Simulation summary

Q: What does rev-vdW-DF2 give for the surface reaction CCO_ads → C2_ads + O_ads on single-crystal Ir(111) (remark: not checked against measurements)?
A: The ΔE_rxn (species adsorbed separately) is 1.43 eV.

Task: estimate the rev-vdW-DF2//r2SCAN+rVV10 result for the reaction ethanedithiol → HS* + C2H4* + HS* (in which further bonds part too; ethanedithiol = 1,2-ethanedithiol) on bare (111) face of copper (slab cell with a surface area of 0.88 nm²) (remark: not checked against measurements; other bonds change too).
Answer: reaction energy before product desorption, relative to the separated reactants -1.87 eV

Q: What does rev-vdW-DF2 give for the reaction CH3NCH2* → CH2NCH2* + H* on Mo/Si-terminated tetragonal MoSi2(110) (remark: not checked against measurements)?
A: The ΔE_rxn (species adsorbed separately) is 0.48 eV.

Q: What does optB88-vdW//rev-vdW-DF2 give for SiClN(CH3)2 dissociation into N(CH3)2 and SiCl on the Si-terminated (011) surface of IrSi (lattice axes b < a < c) (remark: not checked against measurements)?
A: The ΔE_rxn (species adsorbed separately) is 0.71 eV.

Task: estimate the r2SCAN+rVV10//rev-vdW-DF2 result for the reaction Ru(Me-amd)2* → Ru(CH3NC(CH2)NCH3)(Me-amd)* + H* on Ru(10-11) (Me-amd: N,N'-dimethylacetamidinate) (remark: this method puts whole depositions too far uphill).
Answer: ΔE_rxn (species adsorbed separately) -0.56 eV

Task: estimate the HSE06-D3(BJ)//r2SCAN+rVV10 with a CCSD(T) cluster correction result for the reaction H* + H* → H2(g) (recombinative desorption) at the two atoms of one dimer (Si-H and Si-H) on biaxially strained H-covered Si(001)-(2×1), ε = +1.5% (lateral cell area of 2.44 nm²) (remark: not checked against measurements).
Answer: reaction energy ΔE_r to the isolated products 2.16 eV, ΔE_rxn (adsorbed products, before desorption) 2.13 eV and desorption energy E_des (gaseous product) 0.03 eV

Q: What does r2SCAN+rVV10//rev-vdW-DF2 give for the reaction RhCl(CO)2* → RhCl(CO)* + CO* on Rh(211) (remark: this method puts whole depositions too far uphill; the slab's lower magnetic state isn't used)?
A: The ΔE_rxn (species adsorbed separately) is -0.55 eV.

Q: What does optB88-vdW//rev-vdW-DF2 give for SiCl transfer from adsorbed cyclo[C(CH2CH3)(SiCl)CHCHCHCH] to the Ru/Si-terminated (110) surface of CsCl-type RuSi to leave adsorbed EtCp (remark: not checked against measurements)?
A: The ΔE_rxn (species adsorbed separately) is 0.13 eV.

Task: estimate the r2SCAN+rVV10//rev-vdW-DF2 result for *SiCl → *Cl + *Si on TiSi2(111) (C54 phase, Si-terminated) (remark: not checked against measurements; the surface itself rearranges).
Answer: ΔE_rxn (species adsorbed separately) -0.01 eV

Q: What does r2SCAN+rVV10//rev-vdW-DF2 give for surface decomposition of SiH2* to SiH* + H* on the Si termination of TaSi2(10-12) (remark: not checked against measurements)?
A: The ΔE_rxn (species adsorbed separately) is -0.29 eV.

Q: What does rev-vdW-DF2//r2SCAN+rVV10 give for the reaction O-H* + HfI4 → O-HfI3* + HI on (0001) surface of β-Si3N4 with 6.0 OH and 6.0 NH groups per square nanometre (slab cell with a surface area of 1.50 nm²) (remark: not checked against measurements; the slab has a lower form)?
A: The reaction energy before product desorption, relative to the separated reactants is -0.66 eV, the net reaction energy with reactants and products at infinite separation is -0.28 eV and the desorption energy E_des of the gas-phase product is 0.38 eV.

Task: estimate the r2SCAN+rVV10//rev-vdW-DF2 result for the reaction Ni(EtCp)* + H* → Ni* + EtCpH* on Ni-terminated δ-Ni2Si(100) (axes b < a < c) (EtCpH: 1-ethylcyclopentadiene) (remark: this method puts whole depositions too far uphill).
Answer: ΔE_rxn (species adsorbed separately) 0.30 eV

Q: What does r2SCAN+rVV10//rev-vdW-DF2 give for CH3CH* decomposition to CH3C* + H* over Mo/N-terminated β-Mo2N(001) (remark: not checked against measurements)?
A: The ΔE_rxn (species adsorbed separately) is -0.61 eV.

Q: What does rev-vdW-DF2//r2SCAN+rVV10 give for the reaction SiCl2(g) + Cl* → SiCl3* (insertion in a surface bond) at a surface Sn atom next to Ge on Cl-terminated Ge(001)-(2×1) (lateral cell area of 2.56 nm²) (remark: not checked against measurements)?
A: The overall reaction energy, from the separated reactants to the product is -1.84 eV.

Task: estimate the r2SCAN+rVV10//rev-vdW-DF2 result for the reaction AlBrCl2* → AlBrCl* + Cl* on Al-terminated Al3Ta(110) (remark: this method puts whole depositions too far uphill).
Answer: ΔE_rxn (species adsorbed separately) 0.53 eV

Q: What does rev-vdW-DF2//r2SCAN+rVV10 give for the reaction BuCCH → C6H10* (in which its C bonds to the surface's N; BuCCH = 1-hexyne) on bare TiN(100) surface (slab cell with a surface area of 1.16 nm²) (remark: not checked against measurements)?
A: The reaction energy before product desorption, relative to the separated reactants is -0.82 eV.